Calculated properties

PBE0@PBE predicts that OsSbSe (space group P2_1/c, No. 14) has a calculated smallest direct gap of 2.664 eV.
DFT (PBE) gives AgSbSeTe(11-20) (space group P3m1, No. 156) (4.2 Å film) a calculated smallest direct gap of 1.710 eV.
optB88-vdW gives PdRb2Te2 (space group Immm, No. 71) a calculated smallest direct gap of 1.354 eV.
revPBE gives zincblende indium(III) antimonide(110) (4.7 Å film) a calculated smallest direct gap of 1.396 eV. Measurements on bulk InSb (zincblende, F-43m) find a band gap of 0.18 eV (298 K).